Calculated properties

* wurtzite gallium nitride, Fe_{Ga}-Va_{N}, charge +1, spin 5/2, about Cs symmetry, nucleus: Ga with 4 N at 1.94 to 1.95 Å, 3.2 Å from the atom with the most spin: DD-PBE0 on HSE06 geometries (remark: the isotropic part lacks core polarization) Fermi contact term for ⁶⁹Ga 13.5 MHz, dipolar hyperfine coupling T(⁶⁹Ga) (A∥ = A_iso + 2T) 1.34 MHz